{"compound": "rock-salt lanthanum monoxide", "method": "r2SCAN+rVV10", "magnetic moment [μB/atom]": 0.0}
{"compound": "Ba5Zn6", "space_group": "Cmmm", "method": "r2SCAN+rVV10", "magnetic moment [μB/atom]": 0.0}
{"compound": "brüggenite (Ca(IO3)2·H2O)", "method": "r2SCAN0", "magnetic moment [μB/atom]": 0.0}
{"compound": "ThSn2O6", "space_group": "C2/m", "method": "r2SCAN", "magnetic moment [μB/atom]": 0.0}